First-principles data

the reaction CH3C(C)CHCCH2* → CH3C(C)CH* + CH2C* on Ru(0001) by harmonic transition-state theory on rev-vdW-DF2 (remark: this method missed its lab check on barriers) => log10 kf(200 °C) in s⁻¹ 6.3, log10 kf(300 °C) in s⁻¹ 7.5, log10 kf(400 °C) in s⁻¹ 8.4, log10 kb (s⁻¹ per site, unit coverages) at 300 °C 5.4